According to GGA-PBEsol, L12 Ru3Nb has a volume of 14.2 Å³ per atom.
At the PBE+D3(BJ) level, ZrPCl [P3m1] (remark: without LO-TO splitting) shows a highest zone-center phonon frequency of 358 cm⁻¹.
According to GGA-PBE, Pb3Si5Ge8 [Pmm2, no. 25] has a density of 5.408 g/cm³, a mean distance to the nearest neighbour of 2.514 Å, a lattice constant a of 4.129 Å, a lattice constant b of 8.336 Å, a lattice constant c of 11.98 Å and a mean distance from the Pb site to its 4 nearest neighbours of 2.709 Å.
According to PET-OMat-S (machine-learned potential), Cd2SSe [P-4m2] has a lowest optical phonon at the zone centre (negative if imaginary) of 48.09 cm⁻¹.